Simulation summary

Compound & Space group & System & Theory & Remark & Result \\
\hline
O vacancy in the vicinity of the a-In3GaZn2O8/a-HfO2 interface & - & 2.8 Å into the amorphous In3GaZn2O8 from interface 2, total charge +1, reaction: H in the O vacancy → the vacancy + H on a nearby anion & r²SCAN + transition-state theory with a kT/h prefactor & one path at one site in one model; the reactants have a lower arrangement; not checked against measurements & log10 kf (kf in s⁻¹, ZPE-corrected) at 125 °C 0.1; log10 kf (kf in s⁻¹, ZPE-corrected) at 400 °C 5.5 \\
vanadium nitride (VN) & P-6m2, No. 187 & hydrogen interstitial migration, at the highest saddle for diffusion along [001], H next to 1 N & DFT-r2SCAN & - & lower local-mode energy ħω_⊥ of hydrogen transverse to the path (frozen host) 125 meV; higher vibrational energy ħω of H perpendicular to the migration path (host atoms fixed) 267 meV \\
clean Ru(0001) & - & Cl atom (bonded to Si) of intact adsorbed SiCl4, coverage 0.99 per nm² & r²SCAN ΔSCF on r²SCAN+rVV10 geometries & its lab check passed, but had no case like this; at best metastable, as a reacted form is lower; a charge-transfer final state, so the main line may lie higher & Cl 2p3/2 binding energy (referenced to the Fermi level, calibrated to one measured line) 200.82 eV \\
the gas-phase dissociative ionization e⁻ + AlCl(OSiH3) → AlCl⁺ + SiH3O + 2 e⁻ & - & - & B2GP-PLYP-D3(BJ)//ωB97X-D3(BJ) & not checked against measurements & minimum energy thermochemically required for the reaction at 0 K 12.93 eV \\
amorphous Al2O3 with 7.2 OH/nm² & - & reaction O-H* + MoCp2H2 → O-MoH2(C5H5)* + CpH (MoCp2H2 = bis(cyclopentadienyl)dihydridomolybdenum) at a full inhibitor layer of aniline (bound by aniline + OH* → C6H6N* + H2O; 4.5 per nm²), less one molecule per cell,, 1.11 nm² cell, gas at 10 Pa & transition-state theory on optB88-vdW//r²SCAN+rVV10 & not checked against measurements; from a constrained structure, not a true saddle; one patch of a glass that a learned potential made; the final products' energy is unknown; the slab has a lower form; with estimated vibrations & lg(r_net / s⁻¹) per site, competing pathways excluded, T = 150 °C -62.8; lg(r_net / s⁻¹) per site, competing pathways excluded, T = 250 °C -51.0; lg(r_net / s⁻¹) per site, competing pathways excluded, T = 350 °C -42.9 \\
elementary step RhCl(PF3)* → Rh(PF3)* + Cl* at the Al/Rh-terminated (110) surface of RhAl & - & - & harmonic transition-state theory on r²SCAN+rVV10//rev-vdW-DF2 & the same calculation in rev-vdW-DF2 missed its lab check on barriers; the saddle has no imaginary mode on a rigid slab & log₁₀ of the forward rate constant kf (s⁻¹) at 200 °C 8.4; log₁₀ of the forward rate constant kf (s⁻¹) at 300 °C 9.1; log₁₀ of the forward rate constant kf (s⁻¹) at 400 °C 9.6; 300 °C reverse rate constant per site at unit coverages, log10(k/s⁻¹) 10.2 \\
amorphous oxide with a metal composition of In:Ga:Zn = 1:1:2 & - & O atom (bonded to 1 In and 3 Zn at 1.93 to 2.11 Å), defect-free, quenched sample 2 & LAK on r²SCAN geometries & such values missed their lab check; a learned potential made the glass & ¹⁷O quadrupolar coupling constant C_Q 2.19 MHz \\
β-Si3N4(0001) slab terminated by 6.0 NH2 and 6.0 NH per square nanometer of surface & - & C atom (in C9H21O3Ti; bonded to H, O and 2 C; one of 3 alike) of the adsorbed product of the step N-H* + Ti(OiPr)4 → N-Ti(OiPr)3* + iPrOH, coverage 0.67 per nm² & PBEsol ΔSCF on r²SCAN+rVV10 geometries & its lab check passed, but had no case like this; the product may have lower forms & carbon 1s ionisation energy referred to the adsorbate-free surface's vacuum level after calibration against a single measured line 290.79 eV \\
SiI2N(CH3)2(ads) → N(CH3)2(ads) + SiI2(ads) on Si-terminated t-MoSi2(112) & - & - & harmonic transition-state theory on r²SCAN+rVV10//rev-vdW-DF2 & the same calculation in rev-vdW-DF2 missed its lab check on barriers & log₁₀ of the forward rate constant kf (s⁻¹) at 200 °C 10.2; log₁₀ of the forward rate constant kf (s⁻¹) at 300 °C 10.7; log₁₀ of the forward rate constant kf (s⁻¹) at 400 °C 11.1 \\
gaseous tetrakis(dimethylamido)zirconium (Zr(NMe2)4) & - & N atom (bonded to 2 C and Zr; one of 4 alike), isolated molecule & PBEsol ΔSCF on r²SCAN+rVV10 geometries & its lab check passed, but lacked some of these elements & EB(N 1s) (E_vac = 0, calibrated to one experimental line) 403.01 eV; ΔEB(N 1s) relative to N bound to 3 H in NH3(g) -2.51 eV \\
CoO(EtCp) adsorbed on Co(0001) & - & - & rev-vdW-DF2 & this method missed its lab check & E_form using solid Co and CH4, H2O and H2 gases as references 5.70 eV \\
SiO2 on Si0.75Ge0.25(001) strained to Si & - & Si dangling bond (backed by two Si and one Ge, a model of the Pb1 centre) near the interface, 1.0 Å into the Si0.75Ge0.25 from interface 1, total charge 0, reaction: Si• + HF → Si-F + H & LC-ωPBE & one path at one site in one model; an end point may not be fully relaxed; not checked against measurements & final-state energy relative to the isolated neutral dangling bond and gas-phase HF 0.49 eV; ΔE_rxn (separated reactants → separated products) 0.46 eV \\
fluorinated wurtzite ZnO(10-10), with 11.9 F per nm² & - & reaction Zn* + 2 F* + CH3CN(g) → Zn vacancy + ZnF2(CH3CN)(g) at a top Zn atom (originally bonded to 4 F and 1 O), 1.34 nm² cell & rev-vdW-DF2//r²SCAN+rVV10 & not checked against measurements; the surface is metastable, as it has a lower form & overall reaction energy per atom removed 1.66 eV \\
Ru substitution for Al at the (101)[010] symmetric tilt GB in CuAl2 (θ phase) & - & one solute atom per 0.92 nm² & DFT-PBEsol & not checked against measurements; a lower structure of the clean boundary exists & solute segregation energy to the energetically preferred site from a substitutional site in bulk CuAl2 (negative if bound) -0.56 eV \\
gas-phase dissociative electron attachment e⁻ + SiCl2(SMe2) → SiCl(SMe2) + Cl⁻ & - & - & B2GP-PLYP-D3(BJ)//ωB97X-D3(BJ) & not checked against measurements & minimum energy thermochemically required for the reaction at 0 K 0.74 eV \\
interstitial H in amorphous In-Ga-Zn oxide (In:Ga:Zn = 2:1:2) & - & 161-atom sample no. 6, Fermi level at the conduction band minimum, against ½H2 & DFT-HSE06 & a learned potential made the glass; not checked against measurements & minimum formation energy among the sites for charge +1 -1.19 eV; defect formation energy at the lowest-energy site (q = -1, only the hydride counted for q = -1) 0.95 eV; ΔEf of OH adjacent to two trapped electrons at its lowest-energy site (q = -1) -0.24 eV \\
ruthenium monosilicide (RuSi) & Pm-3m, No. 221 & substitutional nickel on the silicon site & PBEsol + defect scattering theory & not checked against measurements; it's magnetic in only some functionals & dilute-limit defect resistivity per at.% 31.9 μΩ cm per at.% \\
gaseous Mo(PF3)3 & - & name: tris(trifluorophosphine)molybdenum & binary-encounter-Bethe (BEB) theory on Hartree-Fock orbitals with an ωB97M-V threshold & not checked against measurements; Hartree-Fock's electronic state may differ from DFT's & peak electron-impact TICS 20.3 Å²; energy of the electron-impact ionisation cross-section maximum 103 eV \\
[Cu(H2O)4]⁺(aq) + C2H3N3(aq) ⇌ [Cu(C2H3N3)(H2O)2]⁺(aq) + 2 H2O & - & ligand, in any protonation state: 1,2,3-triazole & LC-ωPBE-D3(BJ)/SMD//B3LYP-D4 with no outer waters & the same calculation in ωB97M-V/SMD missed its lab check; the method's mean absolute error on like measurements is 8.8 log units & common logarithm of the equilibrium binding constant at 25 °C 6.8 \\
gas-phase DEA reaction LuOF + e⁻ → LuO⁻ + F & - & - & CCSD(T)//ωB97X-D3(BJ) & not checked against measurements & minimum energy thermochemically required for the reaction at 0 K 4.05 eV \\
amorphous SiO2 with 4.1 OH/nm² & - & reaction O-H* + CoCp(CO)2 → O-Co(CO)2* + CpH (CoCp(CO)2 = dicarbonyl(cyclopentadienyl)cobalt), 1.45 nm² cell, gas at 10 Pa & transition-state theory on rev-vdW-DF2//r²SCAN+rVV10 & this method missed its lab check on sticking probabilities; a lower path may exist; one patch of a glass that a learned potential made; other bonds change too; the slab has a lower form & lg(r_net / s⁻¹) per site, competing pathways excluded, T = 150 °C -14.2; lg(r_net / s⁻¹) per site, competing pathways excluded, T = 250 °C -11.5; lg(r_net / s⁻¹) per site, competing pathways excluded, T = 350 °C -9.7; lg(r_net / s⁻¹) per site, competing pathways excluded, T = 450 °C -8.4 \\
amorphous oxide with a metal composition of In:Ga:Zn = 1:3:2 & - & O atom (neighbours Ga at 1.83 Å (which has 5 O), Ga at 1.83 Å (3 O), Zn at 1.90 Å (4 O); 2.94 Å from the defect) at an O vacancy (charge +1; the missing O was bonded to 3 Ga; nearest metals Ga at 1.7 Å, Ga at 1.8 Å, Ga at 1.9 Å, Zn at 3.5 Å and Zn at 3.5 Å) & HSE06 on r²SCAN geometries & not checked against measurements; a learned potential made the glass; this form is never the stable one in HSE06 & ¹⁷O isotropic hfcc -50.2 MHz; principal value of A(¹⁷O) with the smallest magnitude -39.9 MHz; intermediate-magnitude principal value of the ¹⁷O hyperfine tensor -40.3 MHz; ¹⁷O HFC tensor principal value of greatest magnitude -70.2 MHz \\
complex formation step C3H4N2 + [Co(H2O)6]³⁺ ⇌ [Co(C3H4N2)(H2O)5]³⁺ + H2O in aqueous medium & - & ligand, in any protonation state: pyrazole & DLPNO-CCSD(T)/CBS//B3LYP-D4 plus ωB97M-V/SMD solvation with no outer waters & the same calculation in ωB97M-V/SMD missed its lab check; the method's mean absolute error on like measurements is 9.5 log units & common logarithm of the equilibrium binding constant at 25 °C 8.4 \\
gaseous WHF & - & name: fluorohydridotungsten & ωB97X-D3(BJ) & - & harmonic wave number ν̃ of vibration 1 of 3 in order of increasing energy 492 cm^-1; harmonic wave number ν̃ of vibration 2 of 3 in order of increasing energy 657 cm^-1; harmonic wave number ν̃ of vibration 3 of 3 in order of increasing energy 1953 cm^-1 \\
clean (110) surface of RuAl & - & O atom (in OS; bonded to S, and to Al and Ru of the surface) of reacted SOCl2 (split into OS (on Al and Ru) and 2 × Cl (on Al and Ru)), coverage 1.00 per nm² & r²SCAN ΔSCF on r²SCAN+rVV10 geometries & its lab check passed, but had no case like this; other products may be lower & O 1s binding energy (referenced to the Fermi level, calibrated to one measured line) 530.18 eV \\
low-density amorphous structure of InGaZnO4 at 5.53 grams per cubic centimetre & - & Zn atom (bonded to 4 O; 3.24 Å from the defect) at an O vacancy holding one H (charge -1; as H on metal; the missing O was bonded to 3 In and 1 Ga; nearest metals Zn at 1.4 Å, In at 1.8 Å, In at 2.3 Å, Ga at 3.0 Å and Ga at 3.5 Å) & LAK on r²SCAN geometries & such values missed their lab check; a learned potential made the glass; metals trap two of the electrons, and in HSE06 such forms are almost never as stable as charge +1; includes a lasting rearrangement of the glass & ⁶⁷Zn quadrupolar coupling constant C_Q -22.2 MHz \\
single Re adatom on a free-standing pristine 1H-MoS2 monolayer & - & where it lands & r²SCAN+rVV10 & this method missed its lab check & absolute out-of-plane displacement from the sheet mid-plane 2.79 Å \\
beta-Ga2O3 & C2/m & Sr on Ga's site, on the 4i site with 6 O neighbours at a mean 2.00 Å & DD-RSH-CAM & - & d_min(Sr–O), q = +1 2.20 Å; displacement of Sr from the lattice site in charge state +1 0.17 Å; d_min(Sr–O), q = 0 2.24 Å; displacement of Sr from the lattice site in charge state 0 0.22 Å; d_min(Sr–O), q = -1 2.25 Å; displacement of Sr from the lattice site in charge state -1 0.20 Å \\
Si2N2O (amorphous) & - & reaction Si-O + H2 → Si-H + H-O of one molecule with one Si-O bond, lowest found in a search over such bonds & r²SCAN+rVV10 & barely checked against measurements; a learned potential made the glass; probably about 0.2 eV too low, to judge by coupled cluster on molecules; the attacked bond doesn't fully break & transition-state energy relative to the gas-phase molecule and pristine glass 1.57 eV \\
GaAl7N8 & Cm, No. 8 & substitutional arsenic on the nitrogen site, an ordered alloy, on the 2a site with 3 Al + 1 Ga neighbours at a mean 1.91 Å & DFT-HSE06 & - & d_min(As–N), q = +6 1.88 Å; displacement of As from the lattice site in charge state +6 1.49 Å; d_min(As–Al), q = +1 2.26 Å; displacement of As from the lattice site in charge state +1 0.02 Å; d_min(As–Al), q = 0 2.23 Å; displacement of As from the lattice site in charge state 0 0.04 Å \\
the gas-phase reaction MoOF3 → MoOF2 + F & - & - & r²SCAN+rVV10//PBE0-D3(BJ) & - & reaction enthalpy at 298 K 475.7 kJ mol⁻¹ \\
Mo(C2H4)F5_ads on molybdenum (110) & - & - & r²SCAN+rVV10//rev-vdW-DF2 & the same calculation in rev-vdW-DF2 missed its lab check; some starts fell apart, so it may be short-lived & E_form using solid Mo and CH4, HF and H2 gases as references -3.31 eV \\